First-principles data

* monoclinic HfO2 in P21/c, Ta on Hf's site, charge 0, spin 1/2, about C1 symmetry, nucleus: O with 1 Ta at 2.01 Å and 2 Hf at 2.07 to 2.13 Å, 2.01 Å from the atom with the most spin: hybrid DFT (HSE06) ¹⁷O A_iso 4.52 MHz, electron–nuclear dipolar coupling constant T for ¹⁷O (A∥ = A_iso + 2T) -3.09 MHz, C_Q(¹⁷O) -1.54 MHz, EFG asymmetry parameter η 0.87, net unpaired spin inside the atomic Voronoi polyhedron 0.031 electrons, PAW-sphere s spin population of the atom -0.001 electrons
* quartz (SiO₂) in P3₂21, #154, Nb replacing Si, charge -1, spin 1, about C2 symmetry, nucleus: O with 2 Si at 1.61 to 1.62 Å, 3.53 Å from the atom with the most spin, mean of 2 alike: hybrid DFT (HSE06) ¹⁷O A_iso -0.57 MHz, electron–nuclear dipolar coupling constant T for ¹⁷O (A∥ = A_iso + 2T) -0.24 MHz, C_Q(¹⁷O) -5.56 MHz, EFG asymmetry parameter η 0.19, net unpaired spin inside the atomic Voronoi polyhedron 0.003 electrons